DFT results

r²SCAN+rVV10 gives an α-In2Se3-structured In2S3 single layer (-2% isotropic in-plane strain, all dipoles reversed in unison, cell fixed along the path) (remark: not checked against measurements) a switching barrier of 12.33 meV per 5-atom cell.
HSE06 on r²SCAN+rVV10 geometries gives an α-In2Se3-structured Ga2S3 single layer (+2% isotropic in-plane strain, all dipoles reversed in unison, cell fixed along the path) (remark: not checked against measurements; not at this method's own saddle) a switching barrier of 34.59 meV per 5-atom cell.